Q: What does harmonic transition-state theory on RPBE//rev-vdW-DF2 give for the reaction Ru(CH3)Cp(CO)2* → Ru(cyclo[CCHCHCHCH])(CH3)(CO)2* + H* on Ru(0001) precovered with 1.9 (Cp) per nm² (supercell area of 1.59 nm²) (remark: may be too fast, as any rise to the separated fragments isn't counted)?
A: The log10 of the reactive sticking coefficient at 300 °C, neglecting site blocking by the layer is -11.8.

Q: What does harmonic transition-state theory on r2SCAN+rVV10//rev-vdW-DF2 give for the reaction CH3OH* → CH3O* + H* on Mo(321) precovered with 2.4 (Cp) per nm² (1.67 nm² cell) (remark: the same calculation in rev-vdW-DF2 missed its lab check on clean surfaces' barriers; the layer has a lower arrangement that the search missed; any barrier to entering the layer is left out)?
A: The log10 of the reactive sticking coefficient at 300 °C, neglecting site blocking by the layer is 0.0.

Q: What does harmonic transition-state theory on optB88-vdW//rev-vdW-DF2 give for the reaction RhH(CO)4* → RhH(CO)3* + CO* on Rh(111) precovered with 7.9 O per nm² (1.01 nm² cell) (remark: the same calculation in rev-vdW-DF2 missed its lab check on clean surfaces' barriers; the layer rearranges into a higher form than its reference, and a lower one may exist; the search may have missed a lower arrangement of the layer; no saddle, and the path may rise further; may be too fast, as any rise to the separated fragments isn't counted)?
A: The log10 of the reactive sticking coefficient at 300 °C, neglecting site blocking by the layer is 0.0.

Task: estimate the harmonic transition-state theory on RPBE//rev-vdW-DF2 result for the step CH3CH(CH3)OH* → CH3C(CH3)OH* + H* on hfac-precovered Ir(111) (1.9 hfac/nm²) (1.61 nm² cell, hfac: hexafluoroacetylacetonate) (remark: the barrier may be too low, as DFT didn't follow the whole path; any barrier to entering the layer is left out; may be too fast, as any rise to the separated fragments isn't counted).
Answer: log10 of the reactive sticking coefficient at 300 °C, neglecting site blocking by the layer -12.0

Task: estimate the harmonic transition-state theory on rev-vdW-DF2 result for the reaction NiCp2* → Ni(Cp)* + (Cp)* on Ni/Si-terminated NiSi(111) precovered with 2.6 H per nm² (supercell area of 1.54 nm²) (remark: this method missed its lab check on clean surfaces' barriers; any barrier to entering the layer is left out; DFT didn't follow the whole path; may be too fast, as any rise to the separated fragments isn't counted).
Answer: log10 of the reactive sticking coefficient at 300 °C, neglecting site blocking by the layer -5.2